HSE06 on r2SCAN geometries predicts that a metal with a share of the trapped electrons at an O vacancy holding one H (charge -1; with two electrons trapped on metals) in amorphous GaZnO_x (Ga/Zn = 2/1) (remark: such values missed their lab check; a learned potential made the glass; some sites may ionize in a larger cell; some sites include a lasting rearrangement of the glass) has a maximum absolute ⁷¹Ga quadrupolar coupling constant C_Q among 40 sites where that atom is Ga of 42.9 MHz, a 1σ site-to-site scatter of the unsigned ⁷¹Ga quadrupole coupling C_Q (e²qQ/h) for 40 sites where the atom in question is Ga of 6.8 MHz, a mean ⁷¹Ga NQCC magnitude C_Q, averaged over the 3 sites bonded to 2 O and 1 H of 33.7 MHz, an average absolute ⁷¹Ga C_Q of the 32 Ga sites with 3 O bonds of 25.2 MHz and a mean ⁷¹Ga NQCC magnitude C_Q, averaged over the 3 sites bonded to 3 O and 1 H of 22.8 MHz.
HSE06 on r2SCAN geometries gives the metal atom (of those within 4 Å) whose 1s level changes most at interstitial H (charge +1) in amorphous InGaO_x (In/Ga = 1/5) (remark: such values missed their lab check; a learned potential made the glass; some sites include a lasting rearrangement of the glass) a mean absolute ⁷¹Ga quadrupolar coupling constant C_Q over 24 sites where that atom is Ga of 19.7 MHz, a lowest gallium-71 quadrupolar coupling magnitude C_Q across 24 sites where the atom is gallium of 3.6 MHz, a maximum absolute ⁷¹Ga quadrupolar coupling constant C_Q among 24 sites where that atom is Ga of 31.9 MHz, a 1σ site-to-site scatter of the unsigned ⁷¹Ga quadrupole coupling C_Q (e²qQ/h) for 24 sites where the atom in question is Ga of 6.9 MHz, an average absolute ⁷¹Ga C_Q of the 16 Ga sites with 4 O bonds of 19.6 MHz and an average absolute ⁷¹Ga C_Q of the 6 Ga sites with 5 O bonds of 17.4 MHz.
LAK on r2SCAN geometries gives the nearest metal to an H on metal at an O vacancy holding one H (charge -1; with two electrons trapped on metals) in amorphous In-Ga-Zn oxide (In:Ga:Zn = 1:1:2) (remark: such values missed their lab check; a learned potential made the glass; most sites may ionize in a larger cell; some sites include a lasting rearrangement of the glass; most sites are probably less stable than at charge +1) a mean absolute ⁷¹Ga quadrupolar coupling constant C_Q over 10 sites where that atom is Ga of 15.6 MHz, a lowest gallium-71 quadrupolar coupling magnitude C_Q across 10 sites where the atom is gallium of 3.8 MHz, a maximum absolute ⁷¹Ga quadrupolar coupling constant C_Q among 10 sites where that atom is Ga of 29.3 MHz and a 1σ site-to-site scatter of the unsigned ⁷¹Ga quadrupole coupling C_Q (e²qQ/h) for 10 sites where the atom in question is Ga of 7.2 MHz.
LAK on r2SCAN geometries predicts that a metal with a share of the trapped electrons at an O vacancy holding one H (charge -1; with two electrons trapped on metals) in amorphous GaZnO_x (Ga/Zn = 1/1) (remark: such values missed their lab check; a learned potential made the glass; some sites include a lasting rearrangement of the glass) has a mean absolute ⁷¹Ga quadrupolar coupling constant C_Q over 29 sites where that atom is Ga of 26.2 MHz, a lowest gallium-71 quadrupolar coupling magnitude C_Q across 29 sites where the atom is gallium of 13.4 MHz, a maximum absolute ⁷¹Ga quadrupolar coupling constant C_Q among 29 sites where that atom is Ga of 51.8 MHz, a 1σ site-to-site scatter of the unsigned ⁷¹Ga quadrupole coupling C_Q (e²qQ/h) for 29 sites where the atom in question is Ga of 8.1 MHz, a mean ⁷¹Ga NQCC magnitude C_Q, averaged over the 6 sites bonded to 2 O and 1 H of 27.0 MHz and an average absolute ⁷¹Ga C_Q of the 21 Ga sites with 3 O bonds of 26.2 MHz.
r2SCAN meta-GGA gives the nearest metal to an H on metal at an O vacancy holding one H (charge +1) in amorphous mixed oxide of indium, gallium and zinc in the atomic proportions 5:1:3 (remark: such values missed their lab check; a learned potential made the glass) a mean absolute ⁷¹Ga quadrupolar coupling constant C_Q over 5 sites where that atom is Ga of 16.5 MHz, a lowest gallium-71 quadrupolar coupling magnitude C_Q across 5 sites where the atom is gallium of 6.6 MHz, a maximum absolute ⁷¹Ga quadrupolar coupling constant C_Q among 5 sites where that atom is Ga of 21.9 MHz and a 1σ site-to-site scatter of the unsigned ⁷¹Ga quadrupole coupling C_Q (e²qQ/h) for 5 sites where the atom in question is Ga of 6.2 MHz.
HSE06 on r2SCAN geometries predicts that the metal atom (of those within 4 Å) whose 1s level changes most at an O vacancy (charge +2) in amorphous GaZnO_x (Ga/Zn = 1/2) (remark: such values missed their lab check; a learned potential made the glass; some sites include a lasting rearrangement of the glass) has a mean absolute ⁷¹Ga quadrupolar coupling constant C_Q over 6 sites where that atom is Ga of 43.1 MHz, a lowest gallium-71 quadrupolar coupling magnitude C_Q across 6 sites where the atom is gallium of 14.0 MHz, a maximum absolute ⁷¹Ga quadrupolar coupling constant C_Q among 6 sites where that atom is Ga of 69.5 MHz, a 1σ site-to-site scatter of the unsigned ⁷¹Ga quadrupole coupling C_Q (e²qQ/h) for 6 sites where the atom in question is Ga of 27.3 MHz, an average absolute ⁷¹Ga C_Q of the 3 Ga sites with 3 O bonds of 67.7 MHz and an average absolute ⁷¹Ga C_Q of the 3 Ga sites with 4 O bonds of 18.5 MHz.
r2SCAN meta-GGA predicts that the nearest metal to an H on metal at an O vacancy holding one H (charge +1) in amorphous mixed oxide of indium, gallium and zinc in the atomic proportions 1:3:6 (remark: such values missed their lab check; a learned potential made the glass; some sites include a lasting rearrangement of the glass) has a maximum absolute ⁷¹Ga quadrupolar coupling constant C_Q among 13 sites where that atom is Ga of 28.3 MHz and a 1σ site-to-site scatter of the unsigned ⁷¹Ga quadrupole coupling C_Q (e²qQ/h) for 13 sites where the atom in question is Ga of 6.6 MHz.
r2SCAN meta-GGA gives a metal with a share of the trapped electrons at an O vacancy (charge 0) in amorphous GaZnO_x (Ga/Zn = 5/1) (remark: such values missed their lab check; a learned potential made the glass; some sites include a lasting rearrangement of the glass) a mean absolute ⁷¹Ga quadrupolar coupling constant C_Q over 60 sites where that atom is Ga of 22.5 MHz, a lowest gallium-71 quadrupolar coupling magnitude C_Q across 60 sites where the atom is gallium of 10.3 MHz, a maximum absolute ⁷¹Ga quadrupolar coupling constant C_Q among 60 sites where that atom is Ga of 37.0 MHz, a 1σ site-to-site scatter of the unsigned ⁷¹Ga quadrupole coupling C_Q (e²qQ/h) for 60 sites where the atom in question is Ga of 6.1 MHz, an average absolute ⁷¹Ga C_Q of the 50 Ga sites with 3 O bonds of 23.1 MHz and an average absolute ⁷¹Ga C_Q of the 10 Ga sites with 4 O bonds of 19.6 MHz.
HSE06 on r2SCAN geometries gives a metal with a share of the trapped electrons at interstitial H (charge -1; with two electrons trapped on metals) in InGaZnO4 quenched into the amorphous state at 3 K ps⁻¹ (remark: such values missed their lab check; a learned potential made the glass; some sites may ionize in a larger cell; most sites include a lasting rearrangement of the glass; most sites are probably less stable than at charge +1) a maximum absolute ⁷¹Ga quadrupolar coupling constant C_Q among 11 sites where that atom is Ga of 29.2 MHz and a 1σ site-to-site scatter of the unsigned ⁷¹Ga quadrupole coupling C_Q (e²qQ/h) for 11 sites where the atom in question is Ga of 6.6 MHz.
HSE06 on r2SCAN geometries predicts that a metal with a share of the trapped electrons at an O vacancy holding one H (charge -1; with two electrons trapped on metals) in amorphous In-Ga-Zn oxide (In:Ga:Zn = 2:1:2) (remark: such values missed their lab check; a learned potential made the glass; most sites may ionize in a larger cell; some sites aren't minima in HSE06; some sites include a lasting rearrangement of the glass; most sites are probably less stable than at charge +1) has a mean absolute ⁷¹Ga quadrupolar coupling constant C_Q over 8 sites where that atom is Ga of 25.1 MHz, a lowest gallium-71 quadrupolar coupling magnitude C_Q across 8 sites where the atom is gallium of 16.1 MHz, a maximum absolute ⁷¹Ga quadrupolar coupling constant C_Q among 8 sites where that atom is Ga of 29.7 MHz and a 1σ site-to-site scatter of the unsigned ⁷¹Ga quadrupole coupling C_Q (e²qQ/h) for 8 sites where the atom in question is Ga of 4.6 MHz.